First-principles data

At the r²SCAN level, PbSeO3 (#76) shows a modulus of rigidity of 15 GPa and a modulus of elasticity in tension of 40 GPa.

At the r²SCAN+rVV10 level, Lu3Au3Bi4 (I-43d) shows a modulus of rigidity of 38 GPa and a modulus of elasticity in tension of 98 GPa.

At the r²SCAN level, BiAgS2 (#166) shows a modulus of rigidity of 18 GPa and a modulus of elasticity in tension of 51 GPa.

At the r²SCAN+rVV10 level, Hf3Te2 (#139) shows a modulus of rigidity of 38 GPa and a modulus of elasticity in tension of 94 GPa.